Simulation summary

## cubic AgPd (#221)
Meep, on r2SCAN results
contrast of the mask's dense lines: 96.0 %
mask's difference in best focus between two pitches: 12.8 nm

## rhombohedral CoFe6Ge (#166)
Meep, on r2SCAN results
contrast of the mask's dense lines: 95.7 %
mask's difference in best focus between two pitches: 7.4 nm

## monoclinic BiRhBa (#12)
Meep, on r2SCAN results
contrast of the mask's dense lines: 95.2 %
mask's difference in best focus between two pitches: 8.2 nm

## TaNb2Al (Cmmm)
Meep, on r2SCAN results
contrast of the mask's dense lines: 91.6 %
mask's difference in best focus between two pitches: 10.7 nm

## tetragonal Ir5FeMg2B2 (#127)
Meep, on r2SCAN results
contrast of the mask's dense lines: 96.0 %
mask's difference in best focus between two pitches: 6.9 nm

## tetragonal Al6Fe5Mn (#123)
Meep, on r2SCAN results
contrast of the mask's dense lines: 92.6 %
mask's difference in best focus between two pitches: 8.2 nm

## Ba2GdO4 (I4/mmm)
Meep, on r2SCAN results
contrast of the mask's dense lines: 100 %
mask's difference in best focus between two pitches: 15.2 nm

## orthorhombic RhMn2 (#63)
Meep, on r2SCAN results
contrast of the mask's dense lines: 93.2 %
mask's difference in best focus between two pitches: 13.9 nm